{"compound": "individual S atom on the (100) surface of Ag", "method": "r2SCAN+rVV10", "d(ad–Ag), shortest, most stable site [Å]": 2.51, "adsorption height at the most stable site, measured from the clean surface's topmost atom [Å]": 1.43, "Bader charge in the most favourable adsorption site [e]": -0.67, "magnitude of the Hirshfeld atomic spin population N↑ − N↓ of the adatom at the minimum-energy site [μB]": 0.00}